| Crystal | Symmetry | Functional | Result |
|---|---|---|---|
| SnTe | Pnma | r²SCAN+rVV10 | Sn RMS displacement per axis at 0 K 0.048 angstrom; Te RMS displacement per axis at 0 K 0.044 angstrom |
| orthorhombic dipotassium yttrium pentafluoride (K₂YF₅) | Pnma, #62 | r²SCAN | K RMS displacement per axis at 0 K 0.060 angstrom; Y RMS displacement per axis at 0 K 0.038 angstrom; F RMS displacement per axis at 0 K 0.067 angstrom |
| cubic V₃Te | Pm3̄n, #223 | r²SCAN | V RMS displacement per axis at 0 K 0.039 angstrom; Te RMS displacement per axis at 0 K 0.031 angstrom |
| cubic Cr₄GeSe₈ | F4̄3m, #216 | r²SCAN | Cr RMS displacement per axis at 0 K 0.044 angstrom; Ge RMS displacement per axis at 0 K 0.040 angstrom; Se RMS displacement per axis at 0 K 0.042 angstrom |
| tetragonal Cu₂MgSiSe₄ | I4̄2m, #121 | r²SCAN | Cu RMS displacement per axis at 0 K 0.054 angstrom; Mg RMS displacement per axis at 0 K 0.062 angstrom; Si RMS displacement per axis at 0 K 0.048 angstrom; Se RMS displacement per axis at 0 K 0.043 angstrom |
| chalcopyrite magnesium germanium diphosphide | - | r²SCAN | Mg RMS displacement per axis at 0 K 0.060 angstrom; Ge RMS displacement per axis at 0 K 0.041 angstrom; P RMS displacement per axis at 0 K 0.050 angstrom |
| orthorhombic MgFeInO₄ | Imma, #74 | r²SCAN+U | Mg RMS displacement per axis at 0 K 0.050 angstrom; Fe RMS displacement per axis at 0 K 0.038 angstrom; In RMS displacement per axis at 0 K 0.032 angstrom; O RMS displacement per axis at 0 K 0.053 angstrom |
| hexagonal Y₃WO₆(BO₃) | P6₃, #173 | r²SCAN | Y RMS displacement per axis at 0 K 0.036 angstrom; W RMS displacement per axis at 0 K 0.027 angstrom; B RMS displacement per axis at 0 K 0.051 angstrom; O RMS displacement per axis at 0 K 0.056 angstrom |